Crystal, Symmetry, Case, Functional, Result
In₂Te₃, C2/m, "two-dimensional structure, 1 layer", MACE-MPA-0+D3(BJ) (machine-learned potential), cleaving energy 0.37 J m-2
In4TeS3, Fmm2, -, HISS, V/N 27.9 Å³ per atom
ZrFe₃B₂, P6/mmm, "point defect Cu_Fe, 1 in 18", SOGGA, average DOS within approximately ±0.4 eV of the Fermi level 0.816 states/eV per atom; spin polarization ratio near the Fermi energy -37.78 %; total spin magnetic moment of the cell 13.2 μ_B; largest atomic spin magnetic moment 1.127 μ_B
CdZn₂HgSe₄, I4̄, -, PET-OMat-S (machine-learned potential), V/N 26.8 Å³ per atom